{"formula": "SrB2SiS6", "sg": "P1", "xc": "r2SCAN", "remark": "doubtful", "orientationally averaged effective hole mass (harmonic average) [m₀]": 1.631}
{"formula": "ZnAgGaSe2S", "sg": "P1", "xc": "PBEsol", "remark": "doubtful", "orientationally averaged effective hole mass (harmonic average) [m₀]": 0.897}
{"formula": "B2Al4P3As3", "sg": "P3m1", "xc": "PBEsol", "remark": "doubtful: the gap is so narrow that the bands may be inverted", "orientationally averaged effective hole mass (harmonic average) [m₀]": 0.330}
{"formula": "Cd7S6Se", "sg": "R3m", "xc": "PBEsol+D3(BJ)", "orientationally averaged effective hole mass (harmonic average) [m₀]": 0.362}
{"formula": "BaZn3O4", "sg": "Cmmm", "xc": "HSE12s", "remark": "doubtful", "orientationally averaged effective hole mass (harmonic average) [m₀]": 0.781}
{"formula": "Rb2SrSnTe4", "sg": "I-42m", "xc": "r2SCAN", "orientationally averaged effective hole mass (harmonic average) [m₀]": 1.272}
{"formula": "ordered In0.2Al0.8As0.2P0.2Sb0.6", "sg": "Cm", "xc": "revTPSS", "remark": "doubtful", "orientationally averaged effective hole mass (harmonic average) [m₀]": 0.208}
{"formula": "Rb2SnMg2Te4", "sg": "C2/m", "xc": "MS1", "orientationally averaged effective hole mass (harmonic average) [m₀]": 0.668}
{"formula": "ZnY2GeO6", "sg": "R-3", "xc": "r2SCAN", "remark": "doubtful", "orientationally averaged effective hole mass (harmonic average) [m₀]": 1.608}
{"formula": "Na2HgBr2Cl2", "sg": "Cmmm", "xc": "PBEsol", "remark": "doubtful", "orientationally averaged effective hole mass (harmonic average) [m₀]": 1.044}
{"formula": "ordered Sr0.5Ca1.5GeO4", "sg": "Pm", "xc": "PBEsol+D3(BJ)", "orientationally averaged effective hole mass (harmonic average) [m₀]": 2.148}
{"formula": "ordered Cs2.5Rb0.5Au2I", "sg": "C2/m", "xc": "PBEsol", "remark": "doubtful", "orientationally averaged effective hole mass (harmonic average) [m₀]": 1.043}
{"formula": "AgCuCdSiSe4", "sg": "I-4", "xc": "r2SCAN+D3(BJ)", "orientationally averaged effective hole mass (harmonic average) [m₀]": 0.304}
{"formula": "ordered Mg0.5Zn0.5Se0.375S0.625", "sg": "P1", "xc": "HSE06", "orientationally averaged effective hole mass (harmonic average) [m₀]": 0.550, "VRH shear modulus G [GPa]": 24.00, "modulus of elasticity (Hill average) [GPa]": 63.76, "maximum phonon frequency at Γ (simulation cell) [cm-1]": 355.1, "excess enthalpy over a mechanical mixture of Pna21 MgZnS2 and Pna21 MgZnSe2 [meV per atom]": 2.346, "ν_VRH": 0.328}
{"formula": "MgCa2S3", "sg": "Immm", "xc": "PBEsol", "orientationally averaged effective hole mass (harmonic average) [m₀]": 0.491, "VRH shear modulus G [GPa]": 42.79, "modulus of elasticity (Hill average) [GPa]": 105.4, "ν_VRH": 0.232, "polycrystalline longitudinal elastic wave velocity vl [km/s]": 6.768}
{"formula": "MnC2N2SeS", "sg": "Cm", "xc": "r2SCAN", "remark": "not the ground state; doubtful", "orientationally averaged effective hole mass (harmonic average) [m₀]": 3.402}
{"formula": "Sc2Hf2O7", "sg": "C2/m", "xc": "SCAN", "orientationally averaged effective hole mass (harmonic average) [m₀]": 1.995}
{"formula": "RbLiZrF6", "sg": "P312", "xc": "LDA", "remark": "doubtful", "orientationally averaged effective hole mass (harmonic average) [m₀]": 4.891}
{"formula": "Ba2Ag2S2Se", "sg": "C2/m", "xc": "N12", "remark": "doubtful", "orientationally averaged effective hole mass (harmonic average) [m₀]": 0.619}
{"formula": "AgIrS2", "sg": "R-3m", "xc": "LMBJ", "orientationally averaged effective hole mass (harmonic average) [m₀]": 0.770}
{"formula": "BaSrSn2S4", "sg": "P2/m", "xc": "WC", "remark": "doubtful", "orientationally averaged effective hole mass (harmonic average) [m₀]": 0.445}
{"formula": "K3SbS3", "sg": "R3m", "xc": "MS2", "remark": "doubtful", "orientationally averaged effective hole mass (harmonic average) [m₀]": 3.515}
{"formula": "ordered BaSi0.5Ge0.5Se3", "sg": "C2", "xc": "r2SCAN+rVV10", "orientationally averaged effective hole mass (harmonic average) [m₀]": 1.018}
{"formula": "B2Sc3N5", "sg": "R3m", "xc": "r2SCAN", "orientationally averaged effective hole mass (harmonic average) [m₀]": 6.266}